DFT results

At the one-shot HSE06 on r2SCAN+rVV10 orbitals and geometries level, a free-standing (011) film of 8 cation layers cut from monoclinic (P21/c) Hf0.5Zr0.5O2 (Hf and Zr in alternate planes, with 3 × (O added as a peroxide) on each face per 38 Å² cell) (remark: not checked against measurements; the k-mesh can miss a band edge) shows an ionisation energy on the higher-vacuum-level side of 8.43 eV, an ionization potential (IP) at the face with the lower vacuum level of 7.64 eV, an EEA on the high-vacuum-level side of the film of 3.65 eV, a χ (surface with lower E_vac) of 2.86 eV and a theoretical band gap Eg (counting any surface states) of 4.78 eV.
At the one-shot HSE06 on r2SCAN+rVV10 orbitals and geometries level, an M-phase (P21/c) ZrO2 (-111) film with 6 layers of metal ions and vacuum on both sides (with 2 H2O taken up on each face, doped with 1 Ge for Zr per 44 Å² cell, dopants in the second cation layer) (remark: not checked against measurements; sensitive to the arrangement of H; the k-mesh can miss a band edge) shows an ionization energy of the surface near the dopants of 7.29 eV, a far-side ionization potential (IP) of 7.28 eV, an EA (surface nearest the dopants) of 2.12 eV, a far-side electron affinity of 2.12 eV and a theoretical band gap Eg (counting any surface states) of 5.17 eV.
At the one-shot HSE06 on r2SCAN+rVV10 orbitals and geometries level, a free-standing (101) film of 6 cation layers cut from tetragonal (P42/nmc) HfO2 (indexed on a 3.6 × 3.6 × 5.2 Å cell, with 2 H2O taken up on each face, doped with 2 N for O and 1 O vacancy per 45 Å² cell, dopants in the outermost cation layer at the face with the lower vacuum level before doping) (remark: not checked against measurements; the doped film is only metastable; sensitive to the arrangement of H; the k-mesh can miss a band edge) shows an IE on the side of the slab with the higher vacuum level before doping of 6.32 eV, an E_vac − E_VBM at the face with the lower vacuum level before doping of 5.90 eV, an electron affinity at the face with the higher vacuum level before doping of 1.59 eV, an electron affinity of the surface that had the lower vacuum level before doping of 1.16 eV and a theoretical band gap Eg (counting any surface states) of 4.73 eV.
At the one-shot HSE06 on r2SCAN+rVV10 orbitals and geometries level, an unsupported 6-cation-layer Hf0.5Zr0.5O2 (101) slab cleaved from the tetragonal P42/nmc phase (hkl for a, b, c = 3.6, 3.6, 5.2 Å, Hf and Zr on alternating planes, no adsorbates, 1 Mg_Hf and 1 V_O in each 45 Å² surface cell, dopants in the first subsurface cation layer) (remark: not checked against measurements; the doped film is only metastable; the k-mesh can miss a band edge) shows an ionization energy of the surface near the dopants of 6.88 eV, a far-side ionization potential (IP) of 7.89 eV, an EA (surface nearest the dopants) of 1.40 eV, a far-side electron affinity of 2.41 eV and a theoretical band gap Eg (counting any surface states) of 5.48 eV.
According to r2SCAN+rVV10, a free-standing (001) film of 6 cation layers cut from polar orthorhombic (Pca21) ZrO2 (polar axis c, 1×2 cell, with 2 × (OH⁻ added on the positive face and H⁺ added on the negative face), doped with 2 Ga for Zr and 1 O vacancy per 53 Å² cell, dopants in the outermost cation layer at the polarization's positive face) (remark: not checked against measurements; includes a lasting rearrangement of the host; sensitive to the arrangement of H; the k-mesh can miss a band edge) has an IP of the P+ surface of 6.55 eV, an ionisation energy at the polarisation's negative face of 5.93 eV, an electron affinity of the positive polar surface of 2.51 eV, an Eea (negatively polarised face) of 1.89 eV and a theoretical band gap Eg (counting any surface states) of 4.04 eV.
According to r2SCAN+rVV10, an M-phase (P21/c) Hf0.5Zr0.5O2 (001) film with 6 layers of metal ions and vacuum on both sides (Hf and Zr alternating by plane, 2×1 in-plane cell, bare surfaces, substitutional Ca on Hf (1) and O vacancies (1) per 53 Å² cell, dopants in the outermost cation layer at the face with the lower undoped vacuum level) (remark: not checked against measurements; the k-mesh can miss a band edge) has an IE on the side of the slab with the higher vacuum level before doping of 8.00 eV, an E_vac − E_VBM at the face with the lower vacuum level before doping of 6.57 eV, an electron affinity at the face with the higher vacuum level before doping of 3.83 eV, an electron affinity of the surface that had the lower vacuum level before doping of 2.40 eV and a theoretical band gap Eg (counting any surface states) of 4.17 eV.
According to r2SCAN+rVV10, a slab model of the orthorhombic Pca21 ZrO2 (111) surface (free-standing, 6 cation layers) (polar axis c, with 1 × (OH⁻ added on the positive face and H⁺ added on the negative face), doped with 1 Al for Zr and 1 interstitial H per 46 Å² cell, dopants in the middle layers) (remark: not checked against measurements; sensitive to the arrangement of H; the k-mesh can miss a band edge) has an IP of the P+ surface of 6.55 eV, an ionisation energy at the polarisation's negative face of 6.27 eV, an electron affinity of the positive polar surface of 2.45 eV, an Eea (negatively polarised face) of 2.17 eV and a theoretical band gap Eg (counting any surface states) of 4.10 eV.
At the one-shot HSE06 on r2SCAN+rVV10 orbitals and geometries level, an M-phase (P21/c) ZrO2 (-101) film with 8 layers of metal ions and vacuum on both sides (adsorbate density 3 NH3/35 Å² on each face) (remark: this method missed its lab check; sensitive to the arrangement of H; the k-mesh can miss a band edge) shows an ionisation energy from the bulk band edge (mean of both faces) of 5.08 eV.
At the one-shot HSE06 on r2SCAN+rVV10 orbitals and geometries level, a free-standing (11-20) film of 8 cation layers cut from hexagonal (P-3m1) La2O3 (indexed on a 3.9 × 3.9 × 6.1 Å cell, with 2 H2O taken up on each face per 41 Å² cell) (remark: this method missed its lab check; sensitive to the arrangement of H; the k-mesh can miss a band edge) shows an ionisation energy from the bulk band edge (mean of both faces) of 5.61 eV.
According to one-shot HSE06 on r2SCAN+rVV10 orbitals and geometries, a freestanding (110)-oriented rutile GeO2 (P42/mnm) film 6 cation layers thick (2 × 1 lateral cell, no adsorbates, 2 N-for-O substitutions and 1 O vacancy per 36 Å² of cell area, dopants in the outermost cation plane) (remark: not checked against measurements; the k-mesh can miss a band edge) has an ionization energy of the surface near the dopants of 7.67 eV, a far-side ionization potential (IP) of 7.99 eV, an EA (surface nearest the dopants) of 5.50 eV, a far-side electron affinity of 5.82 eV and a theoretical band gap Eg (counting any surface states) of 2.17 eV.